When the elementary step Zr(CH3)Br3* → ZrBr3* + CH3* on the Al-terminated D0₂₃-ZrAl3(110) slab is calculated with harmonic transition-state theory on rev-vdW-DF2 (remark: this method missed its lab check on barriers; the saddle has no imaginary mode on a rigid slab), the log10 of the rate constant of the forward reaction in s⁻¹ at 200 °C is 7.2, the log10 of the rate constant of the forward reaction in s⁻¹ at 300 °C is 8.4, the log10 of the rate constant of the forward reaction in s⁻¹ at 400 °C is 9.2 and the log10 of the reverse reaction rate per site in s⁻¹ at unit coverages and 300 °C is 10.8.
We ran DFT-HSE06 on an O vacancy near the interface of HfO2 on GaN(0001) (3.3 Å into the amorphous HfO2 from interface 1, the Ga face, (0001), of GaN against HfO2, at a site bonded to 4 Hf) (remark: one site in one model) and found that its total spin moment in charge state +1 is 1 μB, its nearest Hf–Hf spacing across the vacancy for q = +1 is 3.31 angstrom and its largest atomic Hirshfeld spin population, on Hf, charge state +1 is 0.22 μB.
When sphalerite-type AlN with Be and Hf occupying 8.33% and 8.33% of the cation sublattice, respectively (0 GPa, Al40Be4Hf4N48 quasirandom supercell, single configuration) is calculated with DFT (LDA) (remark: not checked against measurements), the a is 4.359 angstrom.
We ran BEEF-vdW on rev-vdW-DF2 geometries on an ordered monolayer of the phosphonic acid C2H7O3P (R-PO(OH)2 → RPO3H* + ½ H2, R = ethyl) on clean Pt(111) (4.28 molecules/nm², 2 per cell) (remark: not checked against measurements) and found that its ΔE_rxn per molecule (vs uncoated surface + gas, negative if favourable) is -0.39 eV and its work function of the surface without the monolayer is 5.92 eV.
We ran DFT-HSE06 on Si on Al's site next to a vacancy of Al in rhombohedral LaAlO3 (space group R-3c) (in its lowest form at each charge) (remark: rough, as the host's stress is far from linear; not checked against measurements) and found that its relaxation volume of the defect with charge -2, electron chemical potential at the VBM is 4.0 Å^3, its charge-state -2 relaxation volume, Fermi level pinned to the conduction band edge is 6.9 Å^3, its change in formation energy per unit tensile biaxial strain in the (001) plane for charge state -2 with the Fermi level at the valence band maximum is -71 meV/%, its strain sensitivity of the defect formation energy under [100] uniaxial tensile stress, signed minimum over orientations (q = -2, Fermi level at VBM) is -23 meV/% and its max. dE_f/dε over orientations (uniaxial stress ∥ [100], tensile ε > 0, q = -2, EF = E_VBM) is -2 meV/%.
When dicobalt hexacarbonyl tert-butylacetylene adsorbed on GaN(0001), with OH on three in four of the top Ga atoms and H2O on the rest (molecular adsorption, coverage 0.95 nm⁻²) is calculated with r2SCAN+rVV10 (remark: the slab has an unscreened polarization field; the surface is metastable, as it has a lower form), the adsorption-induced deformation energy of the surface is 0.05 eV, the ΔE_def of the adsorbate is 0.02 eV, the interaction energy of the deformed adsorbate and surface is -0.98 eV and the ΔEc,nl on adsorption (nonlocal dispersion term) is -0.69 eV.
We ran DFT (LDA) on a TiO2/SnO2 superlattice (anatase structure, (001) orientation) (alternating 5 and 1 cation layers, stress-free, SG I-4m2, undistorted anatase axes (a ≤ b), single-domain, T = 0 K, clamped lattice) (remark: the same calculation in r2SCAN+rVV10 missed its lab check) and found that its isotropic average of the static dielectric tensor is 41.1, its cross-plane static dielectric constant κ is 20.1, its a-axis static dielectric constant is 51.5, its static dielectric tensor component εbb is 51.5 and its static permittivity εc is 20.1.
We ran DFT-HSE06 on an O vacancy with added F near the interface of monoclinic HfO2(001) on amorphous SiO2 (d = 0.8 Å from interface 2 into m-HfO2) (remark: one site in one model; not checked against measurements) and found that its binding energy of F relative to a free F atom (positive if bound), charge state +1 before and after binding is 7.14 eV and its binding energy of F relative to a free F atom (positive if bound), charge state 0 before and after binding is 6.21 eV.
When the first-order saddle point along the gas-phase silylation pathway from SiF4 + Si2Cl6 to SiCl3SiF3 + SiCl3F (on the singlet surface) is calculated with ωB97X-D3(BJ), the magnitude of the imaginary vibrational frequency is 203 cm^-1, the d(Si–Si) of the additional bond between the reactants is 2.97 angstrom, the Mayer bond index of the additional Si–Si bond between the reactant fragments is 0.15 and the total Hirshfeld charge of the reactant 1 fragment is 0.03 e.
When an H atom (of a hydroxyl; nearest O at 0.982 and 1.98 Å; its O has Zn at 2.07 Å (which has 5 O), Zn at 2.17 Å (4 O), In at 2.21 Å (5 O)) at interstitial H (charge -1; as a hydroxyl; nearest metals In at 2.4 Å, In at 2.5 Å, Zn at 2.6 Å, Zn at 2.8 Å and In at 3.0 Å) in amorphous indium-zinc oxide (1:3 In:Zn) is calculated with DFT-r2SCAN (remark: such values missed their lab check, which had only other elements; a learned potential made the glass; it may ionize in a larger cell; metals trap two of the electrons, and in HSE06 such forms are almost never as stable as charge +1), the NQCC C_Q for ²H is 0.245 MHz and the EFG asymmetry parameter η is 0.11.
When brittle cleavage parallel to the (001) crystallographic plane of titanium monosilicide (space group Pnma) (isotypic with FeB, axes ordered b < c < a, fracture between layers 1.28 Å apart, Ti exposed on both fracture faces) is calculated with PBEsol on rescaled r2SCAN geometries (remark: not checked against measurements), the ideal work of separation to form two surfaces relaxed with (1×1) periodicity is 4.34 J m⁻², the rigid decohesion energy (sum over both surfaces, no relaxation) is 4.72 J m⁻² and the rigid-block cohesive strength estimated at the separation of maximum traction in r2SCAN is 33.7 GPa.
When a metal with a share of the trapped electrons at an O vacancy holding one H (charge -1; with two electrons trapped on metals) in amorphous multicomponent oxide with In, Ga and Zn cations in a mole ratio of 2:1:1 is calculated with LAK on r2SCAN geometries (remark: such values missed their lab check, which had only other elements; a learned potential made the glass; most sites may ionize in a larger cell; some sites aren't minima in HSE06; some sites include a lasting rearrangement of the glass; most sites are probably less stable than at charge +1), the mean absolute value of C_Q(In-115) over the 3 sites bonded to 4 O plus 1 H is 239 MHz and the unsigned ¹¹⁵In QCC (C_Q), avg. of the 5 sites with In–O CN of 5 is 242 MHz.
We ran DFT-HSE06 on a pair made of an aluminum atom occupying a zirconium lattice site and a carbon atom occupying an oxygen lattice site (AlZr–CO) in monoclinic zirconia (space group P21/c) (charge 0, spin 1/2, on the O site with 3 Zr at a mean 2.09 Å, about C1 symmetry, nucleus: Al with 3 O at 1.78 to 1.89 Å and 1 C at 1.95 Å, part of the defect, 1.95 Å from the atom with the most spin) (remark: this charge is never the stable one; the isotropic part lacks core polarization) and found that its principal ²⁷Al hyperfine coupling of smallest magnitude is -29.8 MHz, its principal ²⁷Al hyperfine coupling of second-largest magnitude is -35.1 MHz and its largest-magnitude principal value of the ²⁷Al hyperfine tensor is -35.8 MHz.
When the aqueous cleavage of the Si-O bond of Si(CH3)2-O in the ring Si(CH3)2O(SiH2O) (a cluster model of a low-k organosilicate) by water (associative pathway in pure water, 3 extra explicit H2O) is calculated with ωB97M-V/SMD//B3LYP-D4 (remark: this method missed its lab check), the complexation free energy at 25 °C (reactant complex minus separated reactants) is 24.3 kJ/mol, the relative Gibbs energy of TS1 (Si-O formation, 25 °C, separated reactants taken as zero) is 30.4 kJ/mol, the ΔG of the adduct intermediate with respect to the separate reactants at 25 °C is 27.7 kJ/mol, the ΔG of TS2 vs. separated reactants (Si–O cleavage, 25 °C) is 52.9 kJ/mol and the ΔG of the product complex vs. separated reactants (25 °C) is -79.4 kJ/mol.
We ran HSE06 on r2SCAN geometries on an O atom (neighbours Ga at 1.84 Å (which has 4 O), Ga at 1.89 Å (4 O), In at 2.18 Å (5 O); 3.05 Å from the defect) at an O vacancy holding one H (charge -1; as H on metal; the missing O was bonded to 1 In and 2 Ga; nearest metals In at 1.5 Å, Ga at 2.1 Å, Ga at 2.1 Å, In at 3.2 Å and Ga at 3.4 Å) in amorphous indium-gallium oxide (2:1 In:Ga) (remark: such values missed their lab check; a learned potential made the glass; the structure isn't a minimum in HSE06; it may ionize in a larger cell; metals trap two of the electrons, and in HSE06 such forms are almost never as stable as charge +1) and found that its ¹⁷O C_Q is 5.33 MHz and its EFG asymmetry parameter η is 0.32.
We ran ωB97M-V/SMD//B3LYP-D4 on the splitting of In(OH)2(H2O)-OIn(OH)2(H2O) (model cluster for In2O3) at its In–O bond by aqueous HF with two etchant molecules taking part (3 extra explicit H2O, [preassociated etchant] = 1 M, via initial coordination of the entering group to the metal) (remark: this method missed its lab check; includes the metal's uptake of water; the metal may hold too few waters; forms with a further bridge, which can be much lower, were left out) and found that its ΔG of the product complex vs. separated reactants (25 °C) is -98.0 kJ/mol.
When the reaction Al(N(CH3)2)2(iPr-amd)* → Al(N(CH3)2)2* + iPr-amd* on Al-terminated Ni2Al3(10-11) (iPr-amd: N,N'-diisopropylacetamidinate) is calculated with r2SCAN+rVV10//rev-vdW-DF2 (remark: this method puts whole depositions too far uphill), the surface reaction energy ΔE, each adsorbate in its own cell is -0.81 eV.
When H interstitial close to the Si(001)/Al2O3 interface (depth 7.9 Å into Si measured from interface 2, the lower Si(001) face facing Al2O3, 2 Si bonding partners at charge +1, 1 Si at charge -1) is calculated with DFT-HSE06 (remark: one site in one model), the nearest-neighbour distance of the H atom (H–Si), q = 0 is 1.614 angstrom.
When a pair made of an indium atom occupying a hafnium lattice site and a lithium interstitial defect (In_Hf–Li_i) in monoclinic hafnium oxide (space group P21/c) (lowest-energy configuration for each charge state) is calculated with DFT-HSE06 (remark: not checked against measurements), the V_rel (q = 0) is 5.1 Å^3, the slope of the defect formation energy versus biaxial strain in the (001) plane (tensile positive) for charge state 0 is -77 meV/% and the formation energy change per unit tensile strain under [100] uniaxial stress, defect charge 0 is -52 meV/%.
When a calcium atom occupying a lithium lattice site (CaLi) in ferroelectric lithium niobate (chemical potentials referenced to the elemental phases) is calculated with DFT-HSE06 (remark: not checked against measurements), the formation energy ΔEf with the Fermi level at the center of the bandgap is -2.43 eV, the energetically most favorable charge state, Fermi level halfway between VBM and CBM is 1 e and the formation energy at the VBM for charge state +1 is -4.99 eV.
When the etch step *OH + *OH → *O + H2O(g) (H2O forming from OH and a neighbouring OH; once the site has reacted with 2 HF) on bare rutile GeO2(110) (1.07 nm² cell) is calculated with HSE06-D3(BJ)//r2SCAN+rVV10 (remark: not checked against measurements; a better way to the gas may need less; sensitive to the slab's thickness), the desorption energy of the gas-phase product is 1.84 eV.
When an O atom (neighbours Ga at 1.85 Å (which has 5 O), Ga at 1.94 Å (5 O), Ga at 1.97 Å (5 O)) in amorphous gallium-zinc oxide (2:1 Ga:Zn) (no defects, quench #2, broadening = 1 eV, energy calibrated to expt. ZnO peak) is calculated with LAK with a full core hole on r2SCAN geometries (remark: such values missed their lab check; a learned potential made the glass), the rising-edge energy at 0.25 Mb in the O K-edge absorption spectrum is 532.46 eV, the center of mass of the O K-edge XAS spectrum between 528 and 548 eV is 538.92 eV, the O K-edge NEXAFS peak position (1st of 3) is 534.0 eV, the photon energy of O K-edge absorption peak 2 of 3 is 539.3 eV and the energy of the 3rd of 3 peaks in the O K-edge XAS spectrum is 542.5 eV.
We ran r2SCAN+rVV10//rev-vdW-DF2 on the reaction HfI4* + Si* → HfI3* + SiI* on Si-terminated HfSi(210) (axes b < c < a) (remark: the same calculation in rev-vdW-DF2 missed its lab check) and found that its reaction barrier referenced to the separately adsorbed reactants is 0.64 eV.
When the reaction N-H* + [Cu(iPr-amd)]2 → N-Cu2(iPr-amd)* + HiPr-amd (first ligand exchange; iPr-amd = N,N'-diisopropylacetamidinato) on β-phase Si3N4(0001) at coverages of 6.0 NH2 nm⁻² and 6.0 NH nm⁻² (cell area 1.50 nm²) is calculated with rev-vdW-DF2//r2SCAN+rVV10 (remark: r2SCAN+rVV10 missed its lab check on barriers; crowded by its periodic images), the activation energy Ea measured from the adsorbed state is 0.92 eV, the energy of the activated complex with the isolated reactants taken as zero is -0.26 eV and the backward activation energy from the adsorbed product complex is 0.25 eV.
We ran DFT-PBEsol on the band of the skeletal bend at CH bonded to two C and Mg (mixed with the bend of CH bonded to two C and Mg; the higher in wavenumber of 2 such; 2 modes per cell) at the reacting site after the step O-SiMe3* + MgCp2 → O-Mg(C5H5)* + Si(C5H5)Me3 (earlier: SiMe3(NMe2) binds at O-H and loses NMe2 as HNMe2) on SiO2(101) (α-cristobalite, 4.9 single silanols/nm²) (1.6 nm² surface cell) (remark: such values missed their lab check in r2SCAN+rVV10; the product may have lower forms) and found that its intensity-weighted mean harmonic frequency is 833 cm^-1.
When rhodium (space group Fm-3m) (shear plane (110), shear direction [1-10], remaining stresses zero) is calculated with DFT-PBEsol (remark: not checked against measurements; in r2SCAN an instability sets in before the peak), the engineering shear strain at peak shear stress is 22.9 %.
We ran LAK on r2SCAN+rVV10 geometries on HfS2 (P-3m1) with 2.08% Nb substitution for Hf (3.1×10²⁰ cm⁻³) (bulk layered crystal, periodic array of neutral dopants, at the undoped r2SCAN+rVV10 lattice, site symmetry 2/m, no spin-orbit coupling) (remark: not checked against measurements; another form is close in energy, and other methods may prefer it) and found that its magnetic moment per dopant atom is 1 μB, its local magnetic moment of Nb is 0.66 μB and its magnetic moment on the neighbours of Nb is 0.01 μB.
When osmium diffusion by exchange with a vacancy in tungsten disilicide (space group I4/mmm) (substitutional on the W site, paired with V_W) is calculated with DFT-r2SCAN (remark: not checked against measurements; may not be converged with the cell's size), the binding energy of the solute–vacancy pair (positive values mean binding) is 0.24 eV.
We ran r2SCAN-D4//ωB97X-D3(BJ) on the reactant complex of the gas-phase protolysis ScCp2Cl + N2H4 → Sc(NH2NH)CpCl + CpH (multiplicity = 1) (remark: not checked against measurements) and found that its ΔH(298 K) relative to separated reactants is -106.0 kJ/mol.
We ran ωB97X-D3(BJ) on gaseous TaF4(NiPr2)⁻ (doublet, anion of: (diisopropylamido)tetrafluorotantalum) and found that its maximum Hirshfeld spin population on a single F atom is 0.05 and its spin population on the N(iPr)2 ligand (Hirshfeld) is 0.09.
We ran PBEsol on HSE06 geometries on a cobalt atom occupying an aluminum lattice site (CoAl) in aluminum nitride (charge 0, spin 2, about Cs symmetry, nucleus: Al with 4 N at 1.89 to 1.90 Å, 3.11 Å from the atom with the most spin, mean of 2 alike) (remark: not a gapped ground state in this method) and found that its Voronoi spin population of the atom is 0.014 electrons.
We ran rev-vdW-DF2 on an ordered monolayer of the carboxylic acid C12H24O3 (R-COOH → RCOO* + H*, R = 11-hydroxyundecyl, H* on a surface anion) on clean rutile TiO2(110) (5.23 molecules/nm², 2 per cell) (remark: not checked against measurements; sensitive to the slab's thickness; not every molecule is bonded to the surface; protons moved, so the layer isn't quite the equation's product) and found that its ΔE_rxn per molecule (vs uncoated surface + gas, negative if favourable) is -2.33 eV and its areal reaction energy ΔE/A (uncoated surface and gas as reference, ΔE < 0 favorable) is -12.2 eV/nm².